non-crystalline In–Ga–Zn oxide with [In]:[Ga]:[Zn] = 1:3:2, Ga atom (bonded to 4 O at 1.84 to 1.87 Å), defect-free quenched configuration #7; DFT-r2SCAN (remark: such values missed their lab check; a learned potential made the glass); ⁷¹Ga quadrupolar coupling constant C_Q: -7.9 MHz; asymmetry parameter of the nuclear quadrupole interaction: 0.83
low-density amorphous InGaZnO<sub>4</sub> (5.53 g/cm³), Ga atom (bonded to 4 O; 3.41 Å from the defect) at interstitial H (charge +1; as a hydroxyl; nearest metals Zn at 2.5 Å, Ga at 2.7 Å, In at 2.8 Å, Zn at 2.9 Å and Zn at 3.0 Å); HSE06 on r²SCAN geometries (remark: such values missed their lab check; a learned potential made the glass); ⁷¹Ga quadrupolar coupling constant C_Q: -29.4 MHz
non-crystalline In–Ga–Zn oxide with [In]:[Ga]:[Zn] = 4:2:3, Ga atom (bonded to 4 O; 3.78 Å from the defect) (the lower in coupling of 2 such) at an O vacancy (charge 0; the missing O was bonded to 2 In and 1 Ga; nearest metals Ga at 1.4 Å, In at 1.8 Å, In at 2.3 Å, Zn at 2.7 Å and Zn at 3.4 Å); HSE06 on r²SCAN geometries (remark: such values missed their lab check; a learned potential made the glass); ⁷¹Ga quadrupolar coupling constant C_Q: 11.3 MHz
amorphous In-Ga-Zn oxide (In:Ga:Zn = 4:1:1), Ga atom (bonded to 4 O at 1.82 to 1.93 Å), defect-free, quenched sample 3; LAK on r²SCAN geometries (remark: such values missed their lab check; a learned potential made the glass); ⁷¹Ga quadrupolar coupling constant C_Q: 20.6 MHz
amorphous In-Ga-Zn oxide (In:Ga:Zn = 3:1:1), Ga atom (bonded to 5 O; 3.61 Å from the defect) at an O vacancy holding one H (charge +1; as H on metal; the missing O was bonded to 3 In; nearest metals In at 2.1 Å, In at 2.1 Å, In at 2.1 Å, Ga at 3.5 Å and In at 3.8 Å); LAK on r²SCAN geometries (remark: such values missed their lab check; a learned potential made the glass); ⁷¹Ga quadrupolar coupling constant C_Q: -13.9 MHz
non-crystalline In–Ga–Zn oxide with [In]:[Ga]:[Zn] = 2:3:1, Ga atom (neighbours O at 1.87, 1.90, 1.93 and 1.97 Å; H at 1.69 Å; nearest metal Ga at 2.91 Å; 1.69 Å from the defect) at an O vacancy holding one H (charge +1; as H on metal; the missing O was bonded to 1 In and 2 Ga; nearest metals Ga at 2.0 Å, In at 2.0 Å, Ga at 2.4 Å, Ga at 3.5 Å and Zn at 3.5 Å); DFT-r2SCAN (remark: such values missed their lab check; a learned potential made the glass); ⁷¹Ga quadrupolar coupling constant C_Q: 15.0 MHz; asymmetry parameter of the nuclear quadrupole interaction: 0.40
amorphous In-Ga-O with In:Ga = 1:2, Ga atom (bonded to 5 O; 3.74 Å from the defect) at interstitial H (charge -1; as H on metal; nearest metals In at 1.9 Å, In at 1.9 Å, Ga at 2.7 Å, Ga at 2.8 Å and Ga at 3.3 Å); DFT-r2SCAN (remark: such values missed their lab check; a learned potential made the glass; usually not the lowest form at this charge); ⁷¹Ga quadrupolar coupling constant C_Q: -10.3 MHz; asymmetry parameter of the nuclear quadrupole interaction: 0.84
amorphous In-Ga-Zn oxide (In:Ga:Zn = 1:2:1), Ga atom (neighbours O at 1.81, 1.81 and 1.91 Å; H at 1.60 Å; nearest metal Zn at 2.72 Å; 1.6 Å from the defect) at an O vacancy holding two H (charge 0; as two H on metals; the missing O was bonded to 1 In, 2 Ga and 1 Zn; nearest metals Ga at 1.8 Å, Ga at 2.1 Å, In at 2.1 Å, Zn at 2.6 Å and Zn at 3.6 Å); DFT-r2SCAN (remark: such values missed their lab check; a learned potential made the glass; the sign means little, as η is near 1); ⁷¹Ga quadrupolar coupling constant C_Q: -19.2 MHz; asymmetry parameter of the nuclear quadrupole interaction: 0.99
a-Ga<sub>2</sub>O<sub>3</sub>, Ga atom (bonded to 5 O; 3.71 Å from the defect) at interstitial H (charge -1; as H on metal; nearest metals Ga at 1.6 Å, Ga at 2.8 Å, Ga at 2.9 Å, Ga at 3.0 Å and Ga at 3.2 Å); DFT-r2SCAN (remark: such values missed their lab check; a learned potential made the glass; usually not the lowest form at this charge; the sign means little, as η is near 1); ⁷¹Ga quadrupolar coupling constant C_Q: 19.5 MHz; asymmetry parameter of the nuclear quadrupole interaction: 0.98
amorphous Ga-Zn-O with Ga:Zn = 5:1, Ga atom (bonded to 4 O; to 5 O without the defect; 2.30 Å from the defect) at an O vacancy (charge 0; the missing O was bonded to 3 Ga; nearest metals Ga at 1.6 Å, Ga at 1.6 Å, Ga at 2.3 Å, Ga at 3.3 Å and Ga at 3.7 Å); DFT-r2SCAN (remark: such values missed their lab check; a learned potential made the glass); ⁷¹Ga quadrupolar coupling constant C_Q: 25.0 MHz; asymmetry parameter of the nuclear quadrupole interaction: 0.77
amorphous In-Ga-Zn oxide (In:Ga:Zn = 2:1:2), Ga atom (bonded to 5 O at 1.86 to 2.06 Å), defect-free, quenched sample 3; LAK on r²SCAN geometries (remark: such values missed their lab check; a learned potential made the glass); ⁷¹Ga quadrupolar coupling constant C_Q: -12.9 MHz
non-crystalline In–Ga–Zn oxide with [In]:[Ga]:[Zn] = 2:1:1, Ga atom (bonded to 4 O; 3.71 Å from the defect) at an O vacancy (charge 0; the missing O was bonded to 2 In and 1 Ga; nearest metals Ga at 1.6 Å, In at 1.9 Å, In at 2.6 Å, Zn at 2.7 Å and Zn at 2.9 Å); DFT-r2SCAN (remark: such values missed their lab check; a learned potential made the glass); ⁷¹Ga quadrupolar coupling constant C_Q: -19.6 MHz; asymmetry parameter of the nuclear quadrupole interaction: 0.28
amorphous In-Ga oxide (In:Ga = 1:5), Ga atom (bonded to 5 O; 3.99 Å from the defect) at an O vacancy (charge 0; the missing O was bonded to 3 Ga; nearest metals Ga at 1.4 Å, Ga at 1.5 Å, Ga at 2.3 Å, Ga at 2.7 Å and Ga at 3.4 Å); LAK on r²SCAN geometries (remark: such values missed their lab check; a learned potential made the glass; includes a lasting rearrangement of the glass); ⁷¹Ga quadrupolar coupling constant C_Q: -20.3 MHz
amorphous In-Ga oxide (In:Ga = 1:1), Ga atom (bonded to 4 O at 1.81 to 1.86 Å) (the lower in coupling of 2 such), defect-free, quenched sample 2; r²SCAN with semicore states (remark: such values missed their lab check; a learned potential made the glass); ⁷¹Ga quadrupolar coupling constant C_Q: -14.7 MHz
amorphous Ga-Zn-O with Ga:Zn = 1:1, Ga atom (bonded to 4 O; to 5 O without the defect; 3.51 Å from the defect) at an O vacancy holding one H (charge +1; as H on metal; the missing O was bonded to 1 Ga and 3 Zn; nearest metals Zn at 1.7 Å, Zn at 1.8 Å, Zn at 2.6 Å, Ga at 3.2 Å and Ga at 3.2 Å); DFT-r2SCAN (remark: such values missed their lab check; a learned potential made the glass; includes a lasting rearrangement of the glass); ⁷¹Ga quadrupolar coupling constant C_Q: -21.7 MHz; asymmetry parameter of the nuclear quadrupole interaction: 0.57
non-crystalline In–Ga–Zn oxide with [In]:[Ga]:[Zn] = 3:1:2, Ga atom (bonded to 4 O; 3.02 Å from the defect) at an O vacancy (charge 0; the missing O was bonded to 1 In, 1 Ga and 2 Zn; nearest metals In at 1.4 Å, Zn at 1.8 Å, Zn at 2.6 Å, Ga at 3.0 Å and Ga at 3.6 Å); HSE06 on r²SCAN geometries (remark: such values missed their lab check; a learned potential made the glass); ⁷¹Ga quadrupolar coupling constant C_Q: -18.5 MHz
non-crystalline In–Ga–Zn oxide with [In]:[Ga]:[Zn] = 5:1:3, Ga atom (bonded to 4 O; 3.52 Å from the defect) at an O vacancy (charge 0; the missing O was bonded to 2 In, 1 Ga and 1 Zn; nearest metals Ga at 1.8 Å, In at 2.1 Å, In at 2.1 Å, Zn at 2.5 Å and Ga at 3.5 Å); LAK on r²SCAN geometries (remark: such values missed their lab check; a learned potential made the glass); ⁷¹Ga quadrupolar coupling constant C_Q: 8.0 MHz
non-crystalline In–Ga–Zn oxide with [In]:[Ga]:[Zn] = 1:4:1, Ga atom (with a share of the trapped electrons; neighbours O at 1.84, 1.86 and 1.92 Å; nearest metal In at 2.59 Å; 2.91 Å from the defect) at an O vacancy holding one H (charge -1; as H on metal; the missing O was bonded to 3 Ga; nearest metals Ga at 1.8 Å, Ga at 2.0 Å, Ga at 2.3 Å, In at 2.8 Å and Ga at 2.9 Å); HSE06 on r²SCAN geometries (remark: such values missed their lab check; a learned potential made the glass; metals trap two of the electrons, and in HSE06 such forms are almost never as stable as charge +1; includes a lasting rearrangement of the glass); ⁷¹Ga quadrupolar coupling constant C_Q: -13.8 MHz; asymmetry parameter of the nuclear quadrupole interaction: 0.45
amorphous In-Ga-Zn oxide (In:Ga:Zn = 2:2:1), Ga atom (bonded to 4 O at 1.80 to 1.86 Å) (the higher in coupling of 2 such), defect-free, quenched sample 2; HSE06 on r²SCAN geometries (remark: such values missed their lab check; a learned potential made the glass); ⁷¹Ga quadrupolar coupling constant C_Q: 20.8 MHz
non-crystalline In–Ga–Zn oxide with [In]:[Ga]:[Zn] = 1:3:6, Ga atom (bonded to 4 O at 1.82 to 1.89 Å), defect-free quenched configuration #1; HSE06 on r²SCAN geometries (remark: such values missed their lab check; a learned potential made the glass; the sign means little, as η is near 1); ⁷¹Ga quadrupolar coupling constant C_Q: 23.3 MHz
amorphous Ga-Zn-O with Ga:Zn = 2:1, Ga atom (bonded to 4 O; 2.64 Å from the defect) at an O vacancy (charge +2; the missing O was bonded to 2 Ga and 2 Zn; nearest metals Ga at 1.8 Å, Zn at 2.3 Å, Zn at 2.6 Å, Ga at 2.6 Å and Zn at 3.0 Å); DFT-r2SCAN (remark: such values missed their lab check; a learned potential made the glass; includes a lasting rearrangement of the glass); ⁷¹Ga quadrupolar coupling constant C_Q: 11.5 MHz; asymmetry parameter of the nuclear quadrupole interaction: 0.70
amorphous In-Ga-O with In:Ga = 2:1, Ga atom (bonded to 6 O at 1.90 to 2.13 Å), defect-free quenched configuration #2; HSE06 on r²SCAN geometries (remark: such values missed their lab check; a learned potential made the glass); ⁷¹Ga quadrupolar coupling constant C_Q: 9.1 MHz
non-crystalline In–Ga–Zn oxide with [In]:[Ga]:[Zn] = 2:1:3, Ga atom (bonded to 4 O; to 5 O without the defect; 2.52 Å from the defect) at an O vacancy (charge +2; the missing O was bonded to 1 In, 1 Ga and 2 Zn; nearest metals Zn at 2.1 Å, Zn at 2.2 Å, In at 2.4 Å, Ga at 2.5 Å and In at 3.0 Å); DFT-r2SCAN (remark: such values missed their lab check; a learned potential made the glass); ⁷¹Ga quadrupolar coupling constant C_Q: -31.0 MHz; asymmetry parameter of the nuclear quadrupole interaction: 0.65
non-crystalline In–Ga–Zn oxide with [In]:[Ga]:[Zn] = 5:1:6, Ga atom (bonded to 4 O; 3.29 Å from the defect) at interstitial H (charge -1; as H on metal; nearest metals Zn at 1.9 Å, In at 2.0 Å, In at 2.2 Å, Zn at 3.2 Å and Ga at 3.3 Å); DFT-r2SCAN (remark: such values missed their lab check; a learned potential made the glass; usually not the lowest form at this charge); ⁷¹Ga quadrupolar coupling constant C_Q: 17.9 MHz; asymmetry parameter of the nuclear quadrupole interaction: 0.48